First-principles data

the study of adsorption in HSE06 (starting from r2SCAN's structures) gives the (0001) surface of ZnHfO₃ [R-3] a HSE06 ΔE_ads(F) of 2.57 eV.

the study of adsorption in HSE06 (starting from r2SCAN's structures) gives the (100) surface of InAlO₃ [C2/m] a HSE06 ΔE_ads(F) of 2.59 eV.

the study of adsorption in HSE06 (starting from r2SCAN's structures) predicts that the (001) surface of ordered Zr₀.₇₅Ti₀.₂₅O₂ [I-42m] (remark: on one of two sides that nearly tie) has a HSE06 ΔE_ads(F) of 1.49 eV.

the study of adsorption in HSE06 (starting from r2SCAN's structures) gives the (0001) surface of GaAlO₃ [R-3] a HSE06 ΔE_ads(F) of 1.38 eV.

the study of adsorption in HSE06 (starting from r2SCAN's structures) predicts that the (0001) surface of SrZrO₃ [R-3] has a HSE06 ΔE_ads(F) of 1.53 eV.

the study of adsorption in HSE06 (starting from r2SCAN's structures) predicts that the (100) surface of GaAl₅O₉ [C2/m] has a HSE06 ΔE_ads(F) of 2.49 eV.

the study of adsorption in HSE06 (starting from r2SCAN's structures) predicts that the (0001) surface of MgZrO₃ [R-3] has a HSE06 ΔE_ads(F) of 2.03 eV.